{"formula": "TlGaPAs", "sg": "P3m1", "case": "+2% strain applied along the [0001] axis", "xc": "DFT-PBEsol", "remark": "doubtful", "density of states within about 0.2 eV of the Fermi energy [states/eV per atom]": 0.057}